First-principles data

compound; system; theory; remark; result
In-Ga-Zn oxide (amorphous, 5:1:3 metal atomic ratio); "O atom (bonded to 3 In and 1 Zn; 2.75 Å from the defect) (the lower in coupling of 2 such) at an O vacancy holding one H (charge -1; as H on metal; the missing O was bonded to 2 In, 1 Ga and 1 Zn; nearest metals In at 1.8 Å, In at 1.9 Å, In at 2.7 Å, In at 3.3 Å and Ga at 3.6 Å)"; LAK on r2SCAN geometries; "such values missed their lab check; a learned potential made the glass; it may ionize in a larger cell; metals trap two of the electrons, and in HSE06 such forms are almost never as stable as charge +1"; oxygen-17 quadrupolar coupling C_Q 0.76 MHz
amorphous In-Ga-Zn oxide (In:Ga:Zn = 1:3:2); O atom (bonded to 2 Ga and 1 Zn at 1.83 to 1.98 Å), defect-free, quenched sample 2; r2SCAN with semicore states; "such values missed their lab check; a learned potential made the glass"; oxygen-17 quadrupolar coupling C_Q 3.92 MHz
InGaZnO4 quenched into the amorphous state at 270 K ps⁻¹; "O atom (bonded to 1 In and 2 Ga; 1.80 Å from the defect) at an O vacancy holding one H (charge -1; as H on metal; the missing O was bonded to 2 In and 1 Ga; nearest metals Ga at 1.6 Å, In at 2.1 Å, In at 2.7 Å, Ga at 3.5 Å and Ga at 3.6 Å)"; LAK on r2SCAN geometries; "such values missed their lab check; a learned potential made the glass; it may ionize in a larger cell; metals trap two of the electrons, and in HSE06 such forms are almost never as stable as charge +1"; oxygen-17 quadrupolar coupling C_Q -4.36 MHz
In-Ga-Zn oxide (amorphous, 2:1:1 metal atomic ratio); "O atom (bonded to 3 In and 1 Zn; 3.15 Å from the defect) at an O vacancy (charge +2; the missing O was bonded to 1 In and 2 Ga; nearest metals In at 2.1 Å, Ga at 2.6 Å, Ga at 2.7 Å, Zn at 3.2 Å and In at 3.3 Å)"; LAK on r2SCAN geometries; "such values missed their lab check; a learned potential made the glass; the sign means little, as η is near 1"; oxygen-17 quadrupolar coupling C_Q -2.82 MHz
In-Ga-Zn oxide (amorphous, 1:2:1 metal atomic ratio); "O atom (bonded to 1 In, 1 Ga and 1 Zn; 2.65 Å from the defect) at interstitial H (charge -1; as H on metal; nearest metals Ga at 1.7 Å, In at 2.1 Å, In at 2.4 Å, Zn at 2.8 Å and In at 3.0 Å)"; LAK on r2SCAN geometries; "such values missed their lab check; a learned potential made the glass; usually not the lowest form at this charge; includes a lasting rearrangement of the glass"; oxygen-17 quadrupolar coupling C_Q 4.31 MHz
amorphous oxide of In and Zn in the atomic ratio 2:1; "O atom (bonded to 4 In; to 3 In without the defect; 3.36 Å from the defect) at interstitial H (charge -1; as a hydroxyl; nearest metals In at 2.5 Å, Zn at 2.6 Å, In at 2.7 Å, In at 2.9 Å and In at 2.9 Å)"; LAK on r2SCAN geometries; "such values missed their lab check; a learned potential made the glass; it may ionize in a larger cell; metals trap two of the electrons, and in HSE06 such forms are almost never as stable as charge +1; includes a lasting rearrangement of the glass"; oxygen-17 quadrupolar coupling C_Q -2.88 MHz
In-Ga-Zn oxide (amorphous, 1:3:6 metal atomic ratio); O atom (bonded to 1 Ga and 3 Zn at 1.87 to 2.08 Å), quenched sample no. 2, free of defects; HSE06 on r2SCAN geometries; "such values missed their lab check; a learned potential made the glass"; oxygen-17 quadrupolar coupling C_Q 2.15 MHz
amorphous oxide of In and Ga in the atomic ratio 1:2; "O atom (bonded to 1 In and 3 Ga; 3.07 Å from the defect) at interstitial H (charge +1; as a hydroxyl; nearest metals Ga at 2.4 Å, Ga at 2.4 Å, Ga at 2.7 Å, Ga at 2.8 Å and Ga at 3.0 Å)"; DFT (r2SCAN); "such values missed their lab check; a learned potential made the glass; includes a lasting rearrangement of the glass"; "oxygen-17 quadrupolar coupling C_Q 3.79 MHz; quadrupolar asymmetry 0.79"
amorphous Ga2O3; "O atom (neighbours Ga at 1.81 Å (which has 3 O), Ga at 1.89 Å (4 O), Ga at 1.97 Å (6 O); 2.83 Å from the defect) at an O vacancy (charge 0; the missing O was bonded to 3 Ga; nearest metals Ga at 1.3 Å, Ga at 1.8 Å, Ga at 1.9 Å, Ga at 3.2 Å and Ga at 3.4 Å)"; DFT (r2SCAN); "such values missed their lab check; a learned potential made the glass; includes a lasting rearrangement of the glass"; "oxygen-17 quadrupolar coupling C_Q 4.69 MHz; quadrupolar asymmetry 0.36"
In-Ga-Zn oxide (amorphous, 2:1:2 metal atomic ratio); "O atom (bonded to 1 In, 1 Ga and 1 Zn; to 1 In, 2 Ga and 1 Zn without the defect; 1.58 Å from the defect) at an O vacancy holding two H (charge +2; as one H on metal and a hydroxyl; the missing O was bonded to 2 In, 1 Ga and 1 Zn; nearest metals Zn at 1.9 Å, In at 2.2 Å, Ga at 2.4 Å, In at 2.6 Å and Zn at 3.2 Å)"; LAK on r2SCAN geometries; "such values missed their lab check; a learned potential made the glass"; oxygen-17 quadrupolar coupling C_Q -3.29 MHz
amorphous oxide of In and Zn in the atomic ratio 1:3; O atom (bonded to 1 In and 3 Zn at 1.97 to 2.08 Å), quenched sample no. 4, free of defects; HSE06 on r2SCAN geometries; "such values missed their lab check; a learned potential made the glass"; oxygen-17 quadrupolar coupling C_Q -2.23 MHz
amorphous Ga-Zn oxide (Ga:Zn = 1:2); "O atom (bonded to 2 Ga and 2 Zn; to 2 Ga and 1 Zn without the defect; 2.92 Å from the defect) at an O vacancy (charge +2; the missing O was bonded to 1 Ga and 2 Zn; nearest metals Zn at 2.1 Å, Ga at 2.5 Å, Zn at 2.5 Å, Ga at 2.6 Å and Ga at 3.7 Å)"; DFT (r2SCAN); "such values missed their lab check; a learned potential made the glass"; "oxygen-17 quadrupolar coupling C_Q -3.86 MHz; quadrupolar asymmetry 0.59"
amorphous In-Zn oxide (In:Zn = 1:2); O atom (bonded to 1 In and 3 Zn at 1.91 to 2.12 Å), defect-free, quenched sample 1; HSE06 on r2SCAN geometries; "such values missed their lab check; a learned potential made the glass"; oxygen-17 quadrupolar coupling C_Q 2.90 MHz
amorphous oxide of Ga and Zn in the atomic ratio 5:1; "O atom (bonded to 3 Ga; 3.67 Å from the defect) at an O vacancy holding one H (charge +1; as H on metal; the missing O was bonded to 3 Ga; nearest metals Ga at 2.0 Å, Ga at 2.4 Å, Ga at 2.5 Å, Ga at 3.1 Å and Zn at 3.5 Å)"; DFT (r2SCAN); "such values missed their lab check; a learned potential made the glass"; "oxygen-17 quadrupolar coupling C_Q 4.99 MHz; quadrupolar asymmetry 0.43"
amorphous In-Ga-Zn oxide (In:Ga:Zn = 4:1:1); "O atom (bonded to 1 In, 1 Ga and 2 Zn; 2.50 Å from the defect) at interstitial H (charge +1; as a hydroxyl; nearest metals Ga at 2.5 Å, In at 2.5 Å, In at 2.5 Å, Zn at 2.7 Å and In at 3.3 Å)"; LAK on r2SCAN geometries; "such values missed their lab check; a learned potential made the glass; the sign means little, as η is near 1"; oxygen-17 quadrupolar coupling C_Q 2.87 MHz
amorphous In2O3; O atom (bonded to 4 In at 2.07 to 2.21 Å), quenched sample no. 1, free of defects; DFT (r2SCAN); "such values missed their lab check; a learned potential made the glass"; "oxygen-17 quadrupolar coupling C_Q -1.57 MHz; quadrupolar asymmetry 0.44"
amorphous oxide of In and Zn in the atomic ratio 5:1; "O atom (bonded to 2 In and 1 Zn; 2.72 Å from the defect) at interstitial H (charge -1; as H on metal; nearest metals Zn at 1.6 Å, In at 1.9 Å, In at 2.9 Å, Zn at 3.1 Å and In at 3.5 Å)"; LAK on r2SCAN geometries; "such values missed their lab check; a learned potential made the glass; usually not the lowest form at this charge"; oxygen-17 quadrupolar coupling C_Q 4.78 MHz
In-Ga-Zn oxide (amorphous, 3:1:2 metal atomic ratio); O atom (bonded to 3 In at 2.06 to 2.14 Å), quenched sample no. 1, free of defects; LAK on r2SCAN geometries; "such values missed their lab check; a learned potential made the glass"; oxygen-17 quadrupolar coupling C_Q 4.51 MHz
amorphous In-Ga-Zn oxide (In:Ga:Zn = 3:2:1); "O atom (bonded to 1 In, 1 Ga and 1 Zn; 2.63 Å from the defect) at an O vacancy holding two H (charge 0; as two H on metals; the missing O was bonded to 2 In, 1 Ga and 1 Zn; nearest metals Zn at 1.9 Å, Ga at 2.1 Å, In at 2.5 Å, In at 3.1 Å and In at 3.6 Å)"; LAK on r2SCAN geometries; "such values missed their lab check; a learned potential made the glass"; oxygen-17 quadrupolar coupling C_Q 5.03 MHz
amorphous oxide of In and Ga in the atomic ratio 3:1; "O atom (bonded to 2 In and 1 Ga; 3.16 Å from the defect) at an O vacancy (charge 0; the missing O was bonded to 4 In; nearest metals In at 1.8 Å, In at 2.2 Å, In at 2.3 Å, In at 2.4 Å and Ga at 3.6 Å)"; LAK on r2SCAN geometries; "such values missed their lab check; a learned potential made the glass"; oxygen-17 quadrupolar coupling C_Q 5.10 MHz
In-Ga-Zn oxide (amorphous, 5:1:6 metal atomic ratio); "O atom (bonded to 1 In and 2 Zn; 3.87 Å from the defect) at interstitial H (charge +1; as a hydroxyl; nearest metals Zn at 2.2 Å, Zn at 2.3 Å, Zn at 2.4 Å, In at 2.8 Å and In at 2.9 Å)"; HSE06 on r2SCAN geometries; "such values missed their lab check; a learned potential made the glass"; oxygen-17 quadrupolar coupling C_Q -2.44 MHz
amorphous In-Ga oxide (In:Ga = 2:1); "O atom (neighbours Ga at 1.84 Å (which has 4 O), In at 2.13 Å (5 O), In at 2.28 Å (5 O), In at 2.29 Å (6 O); 2.7 Å from the defect) at an O vacancy holding one H (charge +1; as H on metal; the missing O was bonded to 2 In and 1 Ga; nearest metals In at 2.0 Å, In at 2.1 Å, Ga at 2.8 Å, In at 3.1 Å and Ga at 3.2 Å)"; HSE06 on r2SCAN geometries; "such values missed their lab check; a learned potential made the glass; includes a lasting rearrangement of the glass; the sign means little, as η is near 1"; "oxygen-17 quadrupolar coupling C_Q 2.95 MHz; quadrupolar asymmetry 0.86"
amorphous oxide of In and Ga in the atomic ratio 1:1; O atom (bonded to 4 In at 2.15 to 2.23 Å), quenched sample no. 3, free of defects; LAK on r2SCAN geometries; "such values missed their lab check; a learned potential made the glass"; oxygen-17 quadrupolar coupling C_Q -2.23 MHz
In-Ga-Zn oxide (amorphous, 2:2:1 metal atomic ratio); "O atom (bonded to 1 In and 2 Ga; 3.58 Å from the defect) at interstitial H (charge -1; as a hydroxyl; nearest metals Zn at 2.5 Å, Ga at 2.5 Å, In at 2.7 Å, Ga at 2.8 Å and Ga at 2.8 Å)"; LAK on r2SCAN geometries; "such values missed their lab check; a learned potential made the glass; metals trap two of the electrons, and in HSE06 such forms are almost never as stable as charge +1"; oxygen-17 quadrupolar coupling C_Q 4.39 MHz
In-Ga-Zn oxide (amorphous, 1:1:2 metal atomic ratio); "O atom (bonded to 2 In, 1 Ga and 1 Zn; 3.69 Å from the defect) at an O vacancy holding two H (charge +2; as one H on metal and a hydroxyl; the missing O was bonded to 3 In and 1 Zn; nearest metals Zn at 1.9 Å, In at 2.0 Å, In at 2.3 Å, In at 2.9 Å and Zn at 3.7 Å)"; DFT (r2SCAN); "such values missed their lab check; a learned potential made the glass"; "oxygen-17 quadrupolar coupling C_Q 3.34 MHz; quadrupolar asymmetry 0.74"
amorphous oxide of Ga and Zn in the atomic ratio 2:1; "O atom (bonded to 3 Ga; 2.83 Å from the defect) at interstitial H (charge -1; as H on metal; nearest metals Ga at 1.6 Å, Zn at 1.8 Å, Ga at 2.9 Å, Ga at 3.2 Å and Zn at 3.2 Å)"; DFT (r2SCAN); "such values missed their lab check; a learned potential made the glass; usually not the lowest form at this charge; includes a lasting rearrangement of the glass"; "oxygen-17 quadrupolar coupling C_Q 6.14 MHz; quadrupolar asymmetry 0.20"
In-Ga-Zn oxide (amorphous, 3:1:1 metal atomic ratio); "O atom (bonded to 2 In and 2 Zn; 3.07 Å from the defect) at interstitial H (charge +1; as a hydroxyl; nearest metals In at 2.5 Å, Zn at 2.6 Å, In at 2.8 Å, In at 2.8 Å and Zn at 2.8 Å)"; LAK on r2SCAN geometries; "such values missed their lab check; a learned potential made the glass; includes a lasting rearrangement of the glass"; oxygen-17 quadrupolar coupling C_Q 3.08 MHz
amorphous oxide of Ga and Zn in the atomic ratio 1:5; "O atom (bonded to 4 Zn; 3.90 Å from the defect) at an O vacancy (charge 0; the missing O was bonded to 4 Zn; nearest metals Zn at 1.5 Å, Zn at 1.6 Å, Zn at 2.3 Å, Zn at 2.4 Å and Zn at 3.6 Å)"; DFT (r2SCAN); "such values missed their lab check; a learned potential made the glass"; "oxygen-17 quadrupolar coupling C_Q -1.90 MHz; quadrupolar asymmetry 0.52"
In-Ga-Zn oxide (amorphous, 2:1:3 metal atomic ratio); "O atom (bonded to 2 In and 1 Ga; 3.33 Å from the defect) at interstitial H (charge -1; as H on metal; nearest metals Zn at 1.6 Å, Zn at 1.9 Å, Zn at 2.8 Å, Zn at 3.0 Å and In at 3.1 Å)"; DFT (r2SCAN); "such values missed their lab check; a learned potential made the glass; the structure isn't a minimum in HSE06; usually not the lowest form at this charge"; "oxygen-17 quadrupolar coupling C_Q 4.91 MHz; quadrupolar asymmetry 0.41"
amorphous oxide of In and Zn in the atomic ratio 1:1; "O atom (bonded to 1 In and 4 Zn; 3.71 Å from the defect) at interstitial H (charge -1; as H on metal; nearest metals Zn at 1.7 Å, Zn at 1.8 Å, In at 2.8 Å, Zn at 2.9 Å and Zn at 3.1 Å)"; HSE06 on r2SCAN geometries; "such values missed their lab check; a learned potential made the glass; usually not the lowest form at this charge"; oxygen-17 quadrupolar coupling C_Q 2.98 MHz
In-Ga-Zn oxide (amorphous, 1:1:4 metal atomic ratio); O atom (bonded to 1 In and 3 Zn at 1.97 to 2.15 Å), quenched sample no. 2, free of defects; r2SCAN with semicore states; "such values missed their lab check; a learned potential made the glass"; oxygen-17 quadrupolar coupling C_Q 2.22 MHz